Task: estimate the r²SCAN+rVV10 result for the removal of one surface atom as GaF3(g) on (10-10) face of GaN, capped with one F per top-layer Ga and one H per top-layer N, after adsorbing 4.1 HF per nm² (simulation cell with a 0.99 nm² cross-section parallel to the surface) (remark: not checked against measurements; a rebuilt layer, which a real surface needn't reach; an upper bound).
Answer: energy cost of removal at the easiest site found, with any ligands abstracted from the surface 2.74 eV

Q: What does LAK ΔSCF on r²SCAN geometries give for a Ga atom (neighbours O at 1.95, 1.98, 1.99, 1.99 and 2.01 Å; H at 1.75 Å; nearest metal In at 2.97 Å; 1.75 Å from the defect) at an O vacancy holding one H (charge -1; as H on metal; the missing O was bonded to 2 In and 1 Ga; nearest metals Ga at 1.5 Å, In at 2.0 Å, In at 2.6 Å, In at 3.2 Å and Ga at 3.2 Å) in amorphous ternary oxide containing indium and gallium in a mole ratio of 2 to 1 (remark: not checked against measurements; a learned potential made the glass; it may ionize in a larger cell; metals trap two of the electrons, and in HSE06 such forms are almost never as stable as charge +1; without the cell's charged background, about 0.2 eV higher per unit of positive charge)?
A: The Ga 2p binding energy relative to the average for gallium in the defect-free film is -0.47 eV.

Task: estimate the r²SCAN+rVV10//rev-vdW-DF2 result for the reaction Ru(dmbd)(CO)3* + O* → Ru(CO)3* + CH3C(CH2)C(CH3)CH2O* on Ru(10-15) (dmbd: 2,3-dimethylbutadiene) (remark: the same calculation in rev-vdW-DF2 missed its lab check; the barrier may be far too high, as the path may not begin at the reactant's lowest pose).
Answer: Ea relative to separately adsorbed reactants 2.05 eV

Q: What does HSE06 hybrid DFT give for B at an interstitial site in α-quartz silica (P3221) (net magnetization 1 μB (q = 0), 0 μB (q = -1), metastable geometry for q = 0) (remark: one charge is never the lowest (negative U); one vibration describes it poorly; such barriers missed their lab check, and real ones can be far lower)?
A: The Marcus-theory energy barrier to hole capture, initial charge -1 is 0.97 eV.

Q: What does harmonic transition-state theory on optB88-vdW//rev-vdW-DF2 give for the reaction Ir(MeCp)(cod)* → Ir(MeCp)* + cod* on Ir(211) precovered with 5.5 H per nm² (1.82 nm² cell, cod: 1,5-cyclooctadiene) (remark: the same calculation in rev-vdW-DF2 missed its lab check on clean surfaces' barriers; the barrier may be far too high, as the path may not begin at the reactant's lowest pose; a lower path may have been missed; any barrier to entering the layer is left out; may be too fast, as any rise to the separated fragments isn't counted)?
A: The log10 γ (reaction probability per gas-phase collision with the surface, no blocking by the layer, 300 °C) is 0.0.

Q: What does r2SCAN meta-GGA give for a Zn atom (with a share of the trapped electrons; neighbours O at 2.06, 2.16, 2.17 and 2.26 Å; nearest metal Ga at 2.60 Å; 1.94 Å from the defect) at an O vacancy holding one H (charge -1; as H on metal; the missing O was bonded to 2 Ga and 1 Zn; nearest metals Ga at 1.4 Å, Zn at 1.9 Å, Ga at 2.3 Å, Ga at 3.0 Å and Zn at 3.4 Å) in amorphous InGaZnO4 (remark: not checked against measurements; a learned potential made the glass; it may ionize in a larger cell; metals trap two of the electrons, and in HSE06 such forms are almost never as stable as charge +1; without the cell's charged background, about 0.2 eV higher per unit of positive charge; with the core hole its sign may differ)?
A: The initial-state Zn 1s core-level binding energy shift relative to the Zn average in the defect-free film is 0.09 eV and the initial-state contribution to the Zn 1s binding energy shift, referenced to the same atom with no defect present is 0.51 eV.

Q: What does r²SCAN-D4//ωB97X-D3(BJ) give for the gas-phase dissociative electron attachment e⁻ + MnCp(CO)(PH3) → MnCp(PH3)⁻ (as loosely held pieces) + CO (remark: not checked against measurements; a ground state's spin is unsure)?
A: The reaction threshold energy from thermochemistry at 0 K is 1.61 eV.

Task: estimate the r²SCAN+rVV10 with HSE06 band edges result for interstitial Mg in galena (PbS) (Fm-3m) (with the pure elements as reservoirs) (remark: a lower state may be missing; not checked against measurements).
Answer: energy of defect formation with the Fermi level at the gap centre -0.55 eV and equilibrium charge state for a mid-gap Fermi level 2 e

Task: estimate the r²SCAN+rVV10 with HSE06 band edges result for B at an interstitial site in rhombohedral molybdenum disulphide (best-case growth conditions for incorporation, μ_B = -0.2 eV with the elemental standard state as zero) (remark: a lower state may be missing; not checked against measurements).
Answer: defect formation energy of the -2 charge state for EF at the valence band edge 5.62 eV and defect formation energy of the -3 charge state for EF at the valence band edge 7.13 eV

Task: estimate the ωB97M-V/C-PCM//B3LYP-D4 result for the breaking of the Si-Ge bond in a cluster model of SiGe, SiH2(GeH3)-GeH3, on reaction with HF in the aqueous phase (associative attack at 1 molar etchant, with 6 more water molecules included explicitly) (remark: this method missed its lab check; no saddle was found, so a constrained structure stands in for it).
Answer: relative free energy of TS2 at 25 °C (Si-Ge cleavage, separated reactants taken as zero) 103.1 kJ/mol

Q: What does transition-state theory on ωB97M-V//r²SCAN+rVV10 give for the ligand transfer F* + Zn(CH3)2 → CH3* + ZnF(CH3), which hands CH3 to a top Al atom (originally bonded to 2 O and 2 F) on amorphous-phase Al2O3, θ(F) = 7.2 nm⁻² (simulation cell with a 1.11 nm² cross-section parallel to the surface) (remark: r2SCAN+rVV10 missed its lab check on barriers; one patch of a glass that a learned potential made; the products lie above the transition state; the surface is metastable, as it has a lower form)?
A: The log10 r (r in s⁻¹ per free site) from the gas phase at 1 Torr, 150 °C is 1.5, the log10 r (r in s⁻¹ per free site) from the gas phase at 1 Torr, 250 °C is 1.5, the log10 r (r in s⁻¹ per free site) from the gas phase at 1 Torr, 350 °C is 1.5, the log10 of the surface reaction rate constant in s⁻¹ at 150 °C, from the adsorbed state is 5.8, the log10 of the surface reaction rate constant in s⁻¹ at 250 °C, from the adsorbed state is 7.0 and the log10 of the surface reaction rate constant in s⁻¹ at 350 °C, from the adsorbed state is 7.8.

Q: What does B3LYP-D4/C-PCM give for the third transition state in the aqueous cleavage of the Ge-Ge bond of Ge(GeH3)(OH)2-GeH3 (a cluster model of germanium) by OH⁻ (no further explicit waters, etchant at 1 mol/L, associative path; at this point: H transfer)?
A: The Ge–Ge distance to the leaving group is 4.097 Å and the magnitude of the imaginary frequency ν‡ is 1319 1/cm.

Task: estimate the CCSD(T)//ωB97X-D3(BJ) result for the gas-phase DEA channel WCl5(SH) + e⁻ → WCl5 + SH⁻ (remark: not checked against measurements; some of this molecule's thresholds have a large triples correction).
Answer: reaction threshold energy from thermochemistry at 0 K -0.83 eV

Q: What does PBEsol + non-self-consistent spin-orbit coupling give for a free-standing 0.68 nm thick (111) film of Pt (platinum) (Fm-3m) (slab of 3 atomic layers, ordered F adlayer (7.5 atoms/nm²) on the top surface, 300 K, transport along [1-21]) (remark: not checked against measurements)?
A: The Sharvin conductance per unit width is 12.3 G₀/nm, the ballistic conductance normalised to cross-sectional area is 1.41 ×10¹⁵ S/m², the (G_bal/A)/(G_bal/A)_bulk is 0.793, the conductivity relative to bulk at the same constant relaxation time is 0.714 and the fraction of the adsorbate-free film's ballistic conductance along the same lattice direction is 0.903.

Task: estimate the optB86b-vdW on r²SCAN geometries result for vacancy-assisted Ir migration in Ti3SiC2 (titanium silicon carbide) (P63/mmc) (occupying the Si lattice site, associated with a missing Si atom) (remark: the same calculation in r2SCAN missed its lab check).
Answer: activation energy of diffusion at a fixed vacancy concentration 0.65 eV

Task: estimate the HSE06 hybrid DFT result for a F-on-O substitution adjacent to a F-on-O substitution in rutile titanium dioxide (P42/mnm) (charge 0, spin 1, about C2 symmetry, nucleus: Ti with 6 O at 2.00 to 2.03 Å, with the most spin, mean of 2 alike) (remark: not checked against measurements).
Answer: quadrupole coupling constant eQV_zz/h for titanium-47 36.1 MHz and nuclear quadrupole coupling asymmetry η 0.05

Task: estimate the optB88-vdW//rev-vdW-DF2 result for the reaction Rh(acac)(cod)* + H* → Rh(cod)* + Hacac* on Rh(111) precovered with 5.1 H per nm² (1.57 nm² cell, Hacac: acetylacetone (enol), acac: acetylacetonate, cod: 1,5-cyclooctadiene) (remark: the same calculation in rev-vdW-DF2 missed its lab check on clean surfaces' barriers; a lower path, on which other bonds change too, may exist; the clean surface's value is doubtful; the clean surface's cell may differ in width).
Answer: transition-state energy relative to that on the clean surface, both referenced to the gas phase -0.17 eV

Q: What does HSE06 hybrid DFT give for a W-on-Hf substitution adjacent to a S-on-O substitution in monoclinic hafnia (P21/c) (charge +1, spin 1/2, on the O site with 4 Hf at a mean 2.20 Å, about C1 symmetry, nucleus: O with 1 W at 1.95 Å and 2 Hf at 2.10 Å, 1.95 Å from the atom with the most spin) (remark: the sign means little, as η is near 1)?
A: The ¹⁷O quadrupole coupling constant is -2.05 MHz and the nuclear quadrupole coupling asymmetry η is 0.90.

Task: estimate the BEEF-vdW on rev-vdW-DF2 geometries result for an ordered monolayer of the phosphonic acid C8H19O3P (R-PO(OH)2 → RPO3H* + H*, R = octyl, H* on a surface anion) on bare hexagonal La2O3(0001) (3.74 molecules per nm², 2 per cell) (remark: not checked against measurements; protons moved, so the layer isn't quite the equation's product; includes a rearrangement of the surface).
Answer: SAM formation energy per molecule vs the unfunctionalized surface and gas-phase precursor (negative if exothermic) -3.66 eV

Task: estimate the PBEsol on HSE06 geometries result for O at an interstitial site adjacent to a Mg-on-Si substitution in 4H-silicon carbide (4H polytype, charge +1, spin 1/2, on the quasi-cubic site of Si, about C1 symmetry, nucleus: Si with 4 C at 1.86 to 1.88 Å, 1.86 Å from the atom with the most spin, the lower in isotropic coupling's size of 2 such).
Answer: local spin population from Voronoi analysis 0.008 electrons

Task: estimate the HSE06 on r²SCAN geometries result for an O atom (neighbours Ga at 1.84 Å (which has 4 O), Ga at 1.86 Å (4 O), In at 2.13 Å (5 O); 2.41 Å from the defect) at an O vacancy (charge +2; the missing O was bonded to 2 In and 1 Ga; nearest metals Ga at 2.1 Å, In at 2.2 Å, In at 2.3 Å, In at 3.1 Å and Zn at 3.4 Å) in amorphous In-Ga-Zn oxide (In:Ga:Zn = 3:1:1) (remark: such values missed their lab check; a learned potential made the glass).
Answer: ¹⁷O NMR quadrupolar coupling parameter C_Q 5.40 MHz and asymmetry parameter of the nuclear quadrupole interaction 0.08

Q: What does ωB97M-V//ωB97X-D3(BJ) give for the pre-reactive complex for gas-phase ligand exchange between BCl(CH3)2 and Al(CH3)3 to form B(CH3)3 and Al(CH3)2Cl (spin multiplicity 1) (remark: not checked against measurements)?
A: The ΔH_298 with respect to the isolated reactants is -30.1 kJ/mol.

Task: estimate the RPBE on rescaled r²SCAN geometries result for Ar_i diffusion in TiAl (titanium aluminide) (P4/mmm) (remark: not checked against measurements; run without spin, though r2SCAN would give the crystal moments; reaching this path from the most stable site may cost more).
Answer: migration energy Em within the (001) plane excluding ZPE 1.01 eV and activation energy for migration in the (001) plane including r2SCAN zero-point energy 0.99 eV

Task: estimate the HSE06 ΔSCF result for a C atom (bonded to 4 Si at 1.86 to 2.03 Å; 2.9 Å from the defect's centre; 1.0 Å into the 4H-SiC from the interface) at interstitial H (charge -1; 1.2 Å into the amorphous SiO2 from the interface) in a stack of SiO2 on 4H-SiC(1-100) (remark: atoms' shifts narrowly missed their lab check; one small model of the interface; its carriers may lie in a trap of the stack's own; atoms move off their sites; the H stays a proton, with its electrons on the stack's own atoms).
Answer: shift in the carbon 1s core-electron binding energy from its mean inside the pristine 4H-SiC -0.65 eV